reaction Mo((CH3)3CN)2(N(CH3)2)2* → Mo((CH3)3CN)2(CH3NCH2)(N(CH3)2)* + H* on Mo(110) precovered with 3.4 N(CH3)2 per nm², simulation cell of 1.75 nm² in the surface plane
functional: harmonic transition-state theory on rev-vdW-DF2
remark: this method missed its lab check on clean surfaces' barriers; the layer rearranges into a higher form than its reference, and a lower one may exist; may be too fast, as any rise to the separated fragments isn't counted
decadic logarithm of the forward rate coefficient in s⁻¹ at 200 °C: -4.5
decadic logarithm of the forward rate coefficient in s⁻¹ at 300 °C: -2.9
decadic logarithm of the forward rate coefficient in s⁻¹ at 400 °C: -1.7
log10 of the reactive sticking coefficient at 300 °C, neglecting site blocking by the layer: -17.9

the reaction SiFI* → SiI* + F* on Si-terminated Mo3Si(110)
functional: harmonic transition-state theory on optB88-vdW//rev-vdW-DF2
remark: the same calculation in rev-vdW-DF2 missed its lab check on barriers; a lower path, on which other bonds change too, may exist; the barrier may be too low, as DFT didn't follow the whole path
decadic logarithm of the forward rate coefficient in s⁻¹ at 200 °C: 1.1
decadic logarithm of the forward rate coefficient in s⁻¹ at 300 °C: 3.1
decadic logarithm of the forward rate coefficient in s⁻¹ at 400 °C: 4.5
log10 of the reverse reaction rate per site in s⁻¹ at unit coverages and 300 °C: 5.4

surface dissociation of adsorbed H$_2$ to 2 adsorbed H atoms on the aluminum-terminated (100) facet of RuAl
functional: harmonic transition-state theory on RPBE//rev-vdW-DF2
decadic logarithm of the forward rate coefficient in s⁻¹ at 200 °C: 0.2
decadic logarithm of the forward rate coefficient in s⁻¹ at 300 °C: 1.8
decadic logarithm of the forward rate coefficient in s⁻¹ at 400 °C: 2.9
log10 of the reverse reaction rate per site in s⁻¹ at unit coverages and 300 °C: 1.8
log10 of the probability of reaction per surface impingement from the gas at 300 °C: -10.3

the reaction AlH3F* → AlH3* + F* on Al-terminated γ-TiAl(110)
functional: harmonic transition-state theory on RPBE//rev-vdW-DF2
remark: a bond is so stretched that an adsorbate may be little more than its pieces; the barrier may be far too high, as the path may not begin at the reactant's lowest pose
decadic logarithm of the forward rate coefficient in s⁻¹ at 200 °C: 3.8
decadic logarithm of the forward rate coefficient in s⁻¹ at 300 °C: 5.4
decadic logarithm of the forward rate coefficient in s⁻¹ at 400 °C: 6.5

formation of CH$_3$* and SiCl$_3$* from SiCl$_3$CH$_3$* on (10$\bar{1}$1)-oriented hexagonal MoSi$_2$ with a terminating Si layer
functional: harmonic transition-state theory on RPBE//rev-vdW-DF2
remark: the reactant is unbound in this method, so this means little
decadic logarithm of the forward rate coefficient in s⁻¹ at 200 °C: -10.9
decadic logarithm of the forward rate coefficient in s⁻¹ at 300 °C: -6.7
decadic logarithm of the forward rate coefficient in s⁻¹ at 400 °C: -3.7

reaction Ti(N(CH3)2)2(NH2)Cl2* → Ti(N(CH3)2)2(HCl)(NH)Cl* on N/Ti-terminated TiN(100)
functional: harmonic transition-state theory on rev-vdW-DF2
remark: this method missed its lab check on barriers; only an estimate, as no saddle converged
decadic logarithm of the forward rate coefficient in s⁻¹ at 200 °C: -0.5
decadic logarithm of the forward rate coefficient in s⁻¹ at 300 °C: 2.1
decadic logarithm of the forward rate coefficient in s⁻¹ at 400 °C: 3.9
log10 of the reverse rate constant in s⁻¹ at 300 °C: 12.4

formation of CH$_3$O* and an adsorbed hydrogen atom from CH$_3$OH* on silicon-terminated C49-type TiSi$_2$(021) (Miller indices for a < c < b)
functional: harmonic transition-state theory on optB88-vdW//rev-vdW-DF2
remark: the same calculation in rev-vdW-DF2 missed its lab check on barriers
decadic logarithm of the forward rate coefficient in s⁻¹ at 200 °C: 9.6
decadic logarithm of the forward rate coefficient in s⁻¹ at 300 °C: 10.0
decadic logarithm of the forward rate coefficient in s⁻¹ at 400 °C: 10.3
log10 of the reverse reaction rate per site in s⁻¹ at unit coverages and 300 °C: -3.3
log10 of the probability of reaction per surface impingement from the gas at 300 °C: -1.8

NH$_3$* → NH$_2$* + H* on the Al-terminated θ-CuAl$_2$(001) surface
functional: harmonic transition-state theory on rev-vdW-DF2
remark: this method missed its lab check on barriers
decadic logarithm of the forward rate coefficient in s⁻¹ at 200 °C: 5.2
decadic logarithm of the forward rate coefficient in s⁻¹ at 300 °C: 6.5
decadic logarithm of the forward rate coefficient in s⁻¹ at 400 °C: 7.4
log10 of the reverse reaction rate per site in s⁻¹ at unit coverages and 300 °C: 2.3
log10 of the probability of reaction per surface impingement from the gas at 300 °C: -1.7

SiI$_2$* → SiI* + I* step on the Si-terminated PtSi(011) slab (axes b < a < c)
functional: harmonic transition-state theory on r2SCAN+rVV10//rev-vdW-DF2
remark: the same calculation in rev-vdW-DF2 missed its lab check on barriers
decadic logarithm of the forward rate coefficient in s⁻¹ at 200 °C: 12.2
decadic logarithm of the forward rate coefficient in s⁻¹ at 300 °C: 12.2
decadic logarithm of the forward rate coefficient in s⁻¹ at 400 °C: 12.2
log10 of the reverse reaction rate per site in s⁻¹ at unit coverages and 300 °C: 6.6
log10 of the probability of reaction per surface impingement from the gas at 300 °C: 0.0

reaction Co(tmeda)Cl2* + SiH3* → Co(tmeda)Cl* + SiH3Cl* on Si-terminated CoSi2(111), tmeda: tetramethylethylenediamine
functional: harmonic transition-state theory on r2SCAN+rVV10//rev-vdW-DF2
remark: the same calculation in rev-vdW-DF2 missed its lab check on barriers; only an estimate, as no saddle converged
log10 of the forward rate constant in s⁻¹ at 200 °C, per site at unit coverages: 6.3
log10 of the forward rate constant in s⁻¹ at 300 °C, per site at unit coverages: 7.4
log10 of the forward rate constant in s⁻¹ at 400 °C, per site at unit coverages: 8.2
log10 of the reverse reaction rate per site in s⁻¹ at unit coverages and 300 °C: 13.1

c-[C(CHCH$_3$)CHCHCHCH]* + O* → c-[C(CHCH$_2$)CHCHCHCH]* + OH* on Rh(211)
functional: harmonic transition-state theory on optB88-vdW//rev-vdW-DF2
remark: the same calculation in rev-vdW-DF2 missed its lab check on barriers
log10 of the forward rate constant in s⁻¹ at 200 °C, per site at unit coverages: 0.5
log10 of the forward rate constant in s⁻¹ at 300 °C, per site at unit coverages: 2.5
log10 of the forward rate constant in s⁻¹ at 400 °C, per site at unit coverages: 4.0
log10 of the reverse reaction rate per site in s⁻¹ at unit coverages and 300 °C: -1.0

the reaction Ru(chd)(CO)3* → Ru(cyclo[CH2CHCHCHCHCH])(CO)3* + H* on Ru(0001) precovered with 7.5 CO per nm², 1.59 nm² cell, chd: 1,3-cyclohexadiene
functional: harmonic transition-state theory on rev-vdW-DF2
remark: this method missed its lab check on clean surfaces' barriers; the barrier may be too high, as the path starts above the reactants' lowest state
decadic logarithm of the forward rate coefficient in s⁻¹ at 200 °C: -0.9
decadic logarithm of the forward rate coefficient in s⁻¹ at 300 °C: 1.7
decadic logarithm of the forward rate coefficient in s⁻¹ at 400 °C: 3.6
log10 of the reverse reaction rate per site in s⁻¹ at unit coverages and 300 °C: 2.3
log10 of the reactive sticking coefficient at 300 °C, neglecting site blocking by the layer: 0.0

SiN* dissociation to N* and Si* on the Al/Ir-terminated IrAl(110) surface
functional: harmonic transition-state theory on rev-vdW-DF2
remark: this method missed its lab check on barriers
decadic logarithm of the forward rate coefficient in s⁻¹ at 200 °C: 5.6
decadic logarithm of the forward rate coefficient in s⁻¹ at 300 °C: 6.9
decadic logarithm of the forward rate coefficient in s⁻¹ at 400 °C: 7.8
log10 of the reverse reaction rate per site in s⁻¹ at unit coverages and 300 °C: 8.5

the reaction N(CH3)2* + N2H4* → HN(CH3)2* + NH2NH* on N-terminated ε-TaN(10-11)
functional: harmonic transition-state theory on rev-vdW-DF2
remark: this method missed its lab check on barriers
log10 of the forward rate constant in s⁻¹ at 200 °C, per site at unit coverages: 10.0
log10 of the forward rate constant in s⁻¹ at 300 °C, per site at unit coverages: 10.4
log10 of the forward rate constant in s⁻¹ at 400 °C, per site at unit coverages: 10.8
log10 of the reverse reaction rate per site in s⁻¹ at unit coverages and 300 °C: 5.4

the reaction CH3N* → CH2N* + H* on Si-terminated MnP-type RhSi(011) (axes b < a < c)
functional: harmonic transition-state theory on RPBE//rev-vdW-DF2
decadic logarithm of the forward rate coefficient in s⁻¹ at 200 °C: 8.7
decadic logarithm of the forward rate coefficient in s⁻¹ at 300 °C: 9.3
decadic logarithm of the forward rate coefficient in s⁻¹ at 400 °C: 9.8
log10 of the reverse reaction rate per site in s⁻¹ at unit coverages and 300 °C: 5.3

elementary step cyclo[CH(SiCl$_2$)CHCHCHCH]_ads → Cp_ads + SiCl$_2$_ads at the cobalt/silicon-terminated CoSi(100) surface
functional: harmonic transition-state theory on rev-vdW-DF2
remark: this method missed its lab check on barriers
decadic logarithm of the forward rate coefficient in s⁻¹ at 200 °C: 6.5
decadic logarithm of the forward rate coefficient in s⁻¹ at 300 °C: 7.7
decadic logarithm of the forward rate coefficient in s⁻¹ at 400 °C: 8.6
log10 of the reverse reaction rate per site in s⁻¹ at unit coverages and 300 °C: 9.4